[DFT-HSE06] Cu2 Se3 (No. 63): computed band-gap energy = 0.00 eV
[DFT-HSE06] La1 Mg2 Sb3 Zn1 (No. 194): computed band-gap energy = 0.77 eV
[PBEsol+DMFT] Ba1 Cr1 Se3 (No. 221) (remark: not the ground state): computed band-gap energy = 0.00 eV
[DFT-HSE06] ordered Cd0.25Mg0.75O (No. 166): computed band-gap energy = 3.88 eV
[r2SCANh] pyrite-type GeN2 (Pa-3): computed band-gap energy = 3.81 eV
[GW (G0W0 from PBE)] TiSi (Cmmm), +0.5% uniaxial strain along [001]: computed band-gap energy = 0.00 eV; vs lab value: unstrained TiSi (Pnma): band gap = 0 eV (metallic, no gap)
[GW (G0W0 from HSE06)] In2Ga3As5 (Imm2), +1% biaxial strain in the (001) plane: computed band-gap energy = 0.91 eV; vs lab value: Ga0.6In0.4As (alloy, F-43m): band gap = 0.9 eV (polycrystal, direct, n-type, extrapolated to 0 K, optical absorption)
[DFT-HSE06] Au1 S2 Sc1 (No. 166): computed band-gap energy = 1.92 eV
[DD-r2SCANH] O6 Sn1 Sr1 Zr2 (No. 146), pressurized to 8 GPa: computed band-gap energy = 4.27 eV
[DFT-r2SCAN] Al5 S6 (No. 12), cell parameters taken from Sc5S6: computed band-gap energy = 0.00 eV
[DFT-HSE06] Co2 Mo4 Ni1 Pt1 (No. 25): computed band-gap energy = 0.00 eV
[DFT (LDA)] YBrClI (P-1): computed band-gap energy = 2.44 eV
[DFT-r2SCAN] Mo5 Ni2 (No. 12), pressurized to 6 GPa: computed band-gap energy = 0.00 eV
[r2SCAN+D3(BJ)] Br6 Ca2 Pb1 (No. 162): computed band-gap energy = 4.09 eV
[r2SCAN50] Au1 Ba1 Bi1 Se3 (No. 11): computed band-gap energy = 3.52 eV
[DFT-HSE06] Hf1 O5 W1 (No. 12), 71% unlike-species pairs, Cm ordering: computed band-gap energy = 3.29 eV
[HSEsol] δ-vanadium mononitride: computed band-gap energy = 0.00 eV; vs lab value: band gap = 0 eV (NaCl type, a metal, no gap)
[rev-vdW-DF2] Ni2 Si6 Ti1 (No. 164), ε_biax = -1% in the (0001) plane: computed band-gap energy = 0.00 eV
[DFT-PBEsol] Au1 Mg4 Rh1 (No. 65): computed band-gap energy = 0.00 eV
[DFT-PBEsol] Co8 Ta2 Ti1 W1 (No. 115), pressurized to 8 GPa: computed band-gap energy = 0.00 eV
[PBEsol+DMFT] Au6 Mn1 Ta1 (No. 12): computed band-gap energy = 0.00 eV
[DFT-r2SCAN] As2 Cs1 Mg4 P1 (No. 123): computed band-gap energy = 1.70 eV
[DFT-HSE06] 8H-zinc(II) sulfide, ε_biax = -2.4% in the (11-20) plane: computed band-gap energy = 3.37 eV; vs lab value: unstrained ZnS (8H, P63mc): band gap = 3.83 eV
[TPSSh] barium fluoride (No. 194), pressurized to 8 GPa: computed band-gap energy = 7.07 eV; vs lab value: BaF2 (Fm-3m) at ambient pressure: band gap = 10.5 eV